{"compound": "MgHfB4", "space_group": "P6/mmm", "method": "DFT (r2SCAN)", "permittivity at 633 nm (ε1)": 2.6, "permittivity at 633 nm (ε2)": 11}
{"compound": "CoFe₃", "space_group": "Cmme", "method": "DFT (r2SCAN)", "permittivity at 633 nm (ε1)": -2.7, "permittivity at 633 nm (ε2)": 18}
{"compound": "Y2IrPdGa4", "space_group": "Amm2", "method": "DFT (r2SCAN)", "permittivity at 633 nm (ε1)": -0.26, "permittivity at 633 nm (ε2)": 16}
{"compound": "Au₆AgCa₃Ge₄", "space_group": "Imm2", "method": "DFT (r2SCAN)", "permittivity at 633 nm (ε1)": -1.6, "permittivity at 633 nm (ε2)": 21}